With BEEF-vdW (VASP), we obtain for oxygen on the (111) face of copper an O adsorption energy at 1/4 ML coverage of -1.40 eV, a differential O adsorption energy from 1/4 to 1/2 ML of -0.0895 eV and a change in surface work function upon adsorption of 1/4 ML of 1.07 eV.

Calculations on O-covered Ru(0001) under a strain of +2% with BEEF-vdW (VASP) yield an O adsorption energy at 1/4 ML coverage of -2.75 eV, a differential O adsorption energy from 1/4 to 1/2 ML of -2.17 eV, a change in surface work function upon adsorption of 1/4 ML of 0.33 eV and a wavenumber of the perpendicular mode of adsorbed O at 1/4 ML of 444 cm-1.

Calculations on oxygen on the (110) face of molybdenum with r2SCAN (our DFT code, four layers) yield an O adsorption energy at 1/4 ML coverage of -4.45 eV, a change in surface work function upon adsorption of 1/4 ML of -0.01 eV and a wavenumber of the perpendicular mode of adsorbed O at 1/4 ML of 495 cm-1.

Calculations on O/Pt(1 ML)/Ag/Au(111) with PET-MAD (a learned potential) yield an O adsorption energy at 1/4 ML coverage of -2.77 eV, a differential O adsorption energy from 1/4 to 1/2 ML of -1.76 eV, a ΔE_ads(O, 1/2 → 1 ML) of -0.307 eV and a wavenumber of the perpendicular mode of adsorbed O at 1/4 ML of 346 cm-1.